Simulation summary

compound & symmetry & system & theory & remark & result \\
\hline
gas-phase dissociative ionization e⁻ + Hf(NMe2)2(OMe) → Hf(NMe2)2 + OCH3⁺ (rearranged) + 2 e⁻ & - & - & B2GP-PLYP-D3(BJ)//ωB97X-D3(BJ) & not checked against measurements & thermochemical threshold energy at 0 K 12.17 eV \\
dissociative (e,2e) reaction of gas-phase RuBr$_2$(CO) leading to neutral RuBr(CO) and the Br⁺ ion & - & - & CCSD(T)//ωB97X-D3(BJ) & not checked against measurements; a ground state's spin is unsure & thermochemical threshold energy at 0 K 14.52 eV \\
perovskite RbTaO3 & - & stress-free, space group Pm-3m, pseudocubic axes a ≤ b ≤ c & DFT (LDA) & the same calculation in r2SCAN+rVV10 missed its lab check; functionals disagree on whether it's polar; the soft mode is very sensitive to the pseudopotentials & soft-mode frequency along a 42 cm-1; soft-mode frequency along b 38 cm-1; soft-mode frequency along c 38 cm-1; soft-mode share of the ionic permittivity along a 0.98; soft-mode share of the ionic permittivity along b 0.98; soft-mode share of the ionic permittivity along c 0.98 \\
In$_3$AlAs$_4$ & P$\bar{4}$3m & substitutional Si on the Al site, atomically ordered alloy & r2SCAN+rVV10 with HSE06 band edges + a hydrogenic model with r2SCAN's band mass & spin-orbit coupling matters here, and is left out; this method missed its lab check & transition level above valence band (+1/0) 1.03 eV; transition level below conduction band (+1/0) 0.00 eV \\
Si(100)-(2×1), with one H on each dimer atom & - & band of the symmetric C-H stretch of CH2 bonded to C and N (one mode per cell) at the reacting site after the step Si-H* + Hf(NEtMe)4 → Si-Hf(NEtMe)3* + HNEtMe, 1.2 nm² cell & DFT-PBEsol & the product may have lower forms & harmonic wavenumber 2801 cm-1 \\
tetragonal (P42/nmc) HfO$_2$:Sr with Sr at a cation-site fraction of 6.25% and compensating V_O at an O-site fraction of 3.12% & - & fully relaxed, single Hf$_{30}$Sr$_2$O$_{62}$ SQS & DFT-HSE06 & the same calculation in r2SCAN+rVV10 missed its lab check; the tetragonal cell is distorted, and is tetragonal only on average; linear only in small fields & mean static permittivity (at fixed strain) 28.7; lowest principal static permittivity (at fixed strain) 27.2; middle principal static permittivity (at fixed strain) 28.6; highest principal static permittivity (at fixed strain) 30.2 \\
a-HfO$_2$ (6.7 OH/nm²) & - & reaction O-H* + Ru(tmm)(CO)3 → O-Ru(CO)3(tmm·H)* (Ru(tmm)(CO)3 = tricarbonyl(trimethylenemethane)ruthenium) at a full inhibitor layer of trimethoxy(propyl)silane (bound by Si(nPr)(OMe)3 + H* → SiC5H13O2* + CH4O; 2.5 per nm²), less one molecule per cell,, supercell area 1.19 nm², p$_{gas}$ = 10 Pa & transition-state theory on ωB97M-V//r2SCAN+rVV10 & not checked against measurements; one patch of a glass that a learned potential made; other bonds change too; with estimated vibrations & log10 of the reverse rate constant in s⁻¹ (250 °C) -3.5 \\
gas-phase dissociative electron attachment e⁻ + HfCp2Cl → HfCp2 + Cl⁻ & - & - & B2GP-PLYP-D3(BJ)//ωB97X-D3(BJ) & not checked against measurements; a ground state's spin is unsure & thermochemical threshold energy at 0 K 1.99 eV \\
dried a-SiO$_2$ with strained, exposed Si sites and 1.4 free OH/nm² & - & reaction SiMe3(NMe2) → SiMe3* + NMe2* (opening one of the surface's Si-O bonds; SiMe3(NMe2) = (dimethylamino)trimethylsilane), slab cell with a surface area of 1.45 nm² & rev-vdW-DF2//r2SCAN+rVV10 & not checked against measurements; one patch of a glass that a learned potential made; the slab has a lower form & reaction energy (from the separated reactants to the adsorbed products) -3.23 eV \\
gaseous RuBr2(CO) & - & name: dibromo(carbonyl)ruthenium & r2SCAN-D4//ωB97X-D3(BJ) & not checked against measurements & vertical ionization energy 8.85 eV; vertical electron affinity 2.95 eV; adiabatic electron affinity 3.14 eV; anion vertical detachment energy 3.17 eV \\
gaseous Mo(NtBu)2Br⁻ & - & singlet, anion of: bromobis(tert-butylimido)molybdenum & r2SCAN-D4//ωB97X-D3(BJ) & - & electronic energy of the triplet relative to the singlet 0.13 eV \\
adsorbate-free W(110) & - & C atom (bonded to 3 H and N; one of 3 alike) of intact adsorbed NMe3, coverage = 0.88/nm2 & PBEsol ΔSCF on r2SCAN+rVV10 geometries & not checked against measurements & core-level C 1s binding-energy shift (relative to C bonded to 3 H and N in gaseous NMe3, after adding the adsorbate-free surface's work function) -0.76 eV \\
alpha-Al2O3 & R-3c & C on O's site next to Si on Al's site, charge -1, atom: C with 1 Si at 1.72 Å and 3 Al at 1.86 to 1.93 Å, part of the defect & r2SCAN ΔSCF & such values missed their lab check; less sure, as charge may have moved towards the hole & core-level C 1s binding-energy shift (relative to C on Al's site at charge +1) -13.05 eV; final-state (screening) part of the C 1s shift (relative to C on Al's site at charge +1) -0.60 eV \\
decomposition of *B2 to 2 *B over PtSi(011) with Si termination (axis convention b < a < c) & - & - & r2SCAN+rVV10//rev-vdW-DF2 & the same calculation in rev-vdW-DF2 missed its lab check; the saddle has no imaginary mode on a rigid slab; the barrier may be too low, as DFT didn't follow the whole path & activation barrier from the adsorbed reactant 1.29 eV \\
Cu$_2$O & Pn$\bar{3}$m & Ti interstitial & r2SCAN with HSE06 band edges & a lower state may be missing; a further charge may be stable & lowest stable charge 1 e \\
freestanding (101)-oriented tetragonal Hf$_{0.5}$Zr$_{0.5}$O$_2$ (P42/nmc) thin film with a thickness of 6 cation layers & - & indexed on a 3.6 × 3.6 × 5.2 Å cell, Hf and Zr in alternate planes, bare, doped with 1 Sr for Hf and 1 O vacancy per 45 Å² cell, dopants in the middle layers & r2SCAN on r2SCAN+rVV10 geometries & not checked against measurements; the doped film is only metastable & solution energy (taking up rock-salt SrO and giving off monoclinic HfO2) 1.281 eV per Sr; magnitude of the change on doping in the vacuum-level step 0.14 eV \\
single Mo adatom on a pseudomorphic Ta bilayer on Mo(110) & - & - & r2SCAN+rVV10 & the added element's arrangement is assumed & distance to the nearest Ta atom (at its lowest site) 2.49 Å; height above the clean surface's outermost atom (at its lowest site) 1.78 Å; Bader charge (at its lowest site) -0.42 e; magnitude of its Hirshfeld spin moment (at its lowest site) 0.00 μB \\
gaseous GaMe3(AsH3)⁻ & - & doublet, anion of: (arsine)trimethylgallium & ωB97X-D3(BJ) & the ion is at best metastable & Hirshfeld charge on the Ga atom 0.31 e; Hirshfeld charge on each methyl ligand -0.30 e; Hirshfeld charge on the arsine ligand -0.41 e; Hirshfeld spin population on the Ga atom 0.17; Hirshfeld spin population on each methyl ligand 0.02; Hirshfeld spin population on the arsine ligand 0.75 \\
Al2Ti & Cmmm & jump of one host Ti atom into a neighboring Ti vacancy, 3.92 Å jump with fractional vector 1, 0, 0, with the a axis shorter than b & RPBE + a wind-force scattering model & the same calculation in r2SCAN missed its lab check; its sign is often wrong in transition metals & electron-wind coefficient K, the wind's effective charge times the resistivity (negative if pushed along the electron flow) (current along the jump) -235 μΩ cm \\
a shorted capacitor of wurtzite Al0.67Sc0.33N (0001) between N-ended TiN(111) electrodes & - & 8 cation planes thick, ordered alloy with zigzag chains of the rarer cation, rock-salt TiN strained to fit the film, abrupt single-domain model, planes counted from the interface that the polarization points away from & r2SCAN+rVV10 & not checked against measurements; the electrode is strained by up to 5.6% & out-of-plane polar cation-anion offset in cation plane 1 0.44 Å; out-of-plane polar cation-anion offset in cation plane 2 0.52 Å; out-of-plane polar cation-anion offset in cation plane 3 0.51 Å; out-of-plane polar cation-anion offset in cation plane 4 0.51 Å; out-of-plane polar cation-anion offset in cation plane 5 0.51 Å; out-of-plane polar cation-anion offset in cation plane 6 0.49 Å \\
hexagonal La2O3 & P-3m1 & interstitial Ru & DD-RSH-CAM & a lower state may be missing; less sure for a partly filled d or f shell; r2SCAN misplaces the host's 4f levels; the host's gap may be too wide; this method missed its lab check & transition level above valence band (+4/+3) 1.87 eV; transition level below conduction band (+4/+3) 4.42 eV; transition level above valence band (+3/+2) 2.33 eV; transition level below conduction band (+3/+2) 3.95 eV; transition level above valence band (+2/+1) 4.03 eV; transition level below conduction band (+2/+1) 2.26 eV \\
clean (110)-oriented NiAl surface & - & surface Al atom (bonded to 6 Ni and 4 Al, and to Cl of the adsorbate; level with the adsorbate-free surface's top heavy atom) beside reacted Si2Cl6 (split into Cl5Si2 (on Ni) and Cl (on Al and Ni)), coverage = 1.08/nm2 & r2SCAN ΔSCF on r2SCAN+rVV10 geometries & its lab check passed, but had no case like this; its calibration, in a metal, may not carry over; other products may be lower & core-level Al 2p3/2 binding energy (from the Fermi level, calibrated to one measured line) 72.95 eV \\
gas-phase reaction Li(OiPr) → Li(OH) + propene & - & - & ωB97M-V//PBE0-D3(BJ) & not checked against measurements & activation enthalpy at 298 K (one step) 241.6 kJ/mol; Gibbs energy of activation at 298 K and 1 bar (one step) 241 kJ/mol; Gibbs energy of activation at 500 K and 1 bar (one step) 241 kJ/mol; Gibbs energy of activation at 700 K and 1 bar (one step) 241 kJ/mol \\
InGaZnO$_4$ (amorphous) & - & O atom (bonded to 2 Ga and 2 Zn at 1.93 to 2.13 Å), quenched structure 4, no defects & HSE06 on r2SCAN geometries & such values missed their lab check; a learned potential made the glass & quadrupole coupling C_Q of ¹⁷O 2.83 MHz \\